First-principles data

Task: estimate the rev-vdW-DF2 result for adsorbed (CH3)3CNH2 on Mo(111).
Answer: minimum bond length from adsorbed-species nitrogen to surface molybdenum 2.30 Å, C–C bond length in the adsorbate 1.53 Å and internal C-N bond length of the adsorbate 1.50 Å